Calculated properties

crystal	symmetry	case	functional	remark	result
MgHgTeSe	Cm, monoclinic	-	GGA-PBEsol	-	volume 30.4 Å3/atom
WMoPt$_2$	P4/mmm, tetragonal	in the WMoRh$_2$ lattice	r²SCAN	doubtful	(ρλ)_c 8.966 10⁻¹⁶ Ω m²